First-principles data

CrMoO4 (#35), -1% axial strain in the [100] direction; MACE-MPA-0 (machine-learned potential) (remark: doubtful: it relaxed to a cell whose proportions differ from the given one's by over 8%); volume 11.1 Å³/atom
ZnPb2F6 (#139), at 7.5 GPa; rVV10; volume 13.1 Å³/atom
NiPtCoMn (#47); LDA (remark: doubtful); formation energy -0.08 eV/atom
WTa6C7 (#12); LDA; formation energy -0.61 eV/atom
HfS2 (hafnium disulfide), atomically thin sheet, uniaxial strain of +1.5% in the sheet plane, transverse to the shortest primitive vector; PBE; ionization potential 6.51 eV
marcasite iron ditelluride (#58); PET-OMat-S (machine-learned potential); lowest optical phonon at the zone centre (negative if imaginary) 105.9 cm⁻¹
Cr8Co3MnO16 (#115); PBE+U; formation energy -2.18 eV/atom
Hf2ZrO6 (I4/mmm), at 8 GPa; r²SCAN; volume 10.5 Å³/atom
GeTi2O6 (#5); PBEsol (remark: doubtful); hole mass (harmonic mean over directions) 2.829 m_e
NbTi2ZrSi8 (#6), -2% axial strain in the [100] direction; r²SCAN; lattice constant a 6.995 Å; lattice constant b 3.618 Å; lattice constant c 7.272 Å; density 4.690 g/cm³; mean distance to the nearest neighbour 2.502 Å; shortest distance from Nb to its first shell of neighbours 2.638 Å
Pt (Fm-3m); r²SCAN; bulk modulus 266 GPa [measured: bulk modulus = 282.7 GPa (298 K)]
VZrSe2Te2 (#6); PBE+D3(BJ); lattice constant a 6.249 Å; lattice constant b 3.631 Å; lattice constant c 6.296 Å; density 6.455 g/cm³; mean distance to the nearest neighbour 2.619 Å; β of the conventional cell 90.24 °